{"compound": "freestanding ZrO2 membrane with (110) faces and 2 cation layers, derived from the tetragonal P42/nmc polymorph", "system": "planes indexed using lattice constants 3.6, 3.6, 5.2 Å, after adsorption of 2 H2O on each face of the 26 Å² cell", "method": "r2SCAN+rVV10", "remark": "not checked against measurements", "mean bond length in cation layer 1 (counted from the surface, mean of both faces) [Å]": 2.180}
{"compound": "freestanding HfO2 membrane with (110) faces and 6 cation layers, derived from the tetragonal P42/nmc polymorph", "system": "planes indexed using lattice constants 3.6, 3.6, 5.2 Å, after adsorption of 1 HCl on each face of the 26 Å² cell", "method": "r2SCAN+rVV10", "remark": "not checked against measurements; the film left that phase as it relaxed, and what it became depends on the search", "mean bond length in cation layer 1 (counted from the surface, mean of both faces) [Å]": 2.096, "mean bond length in cation layer 2 (counted from the surface, mean of both faces) [Å]": 2.116, "mean bond length in cation layer 3 (counted from the surface, mean of both faces) [Å]": 2.117}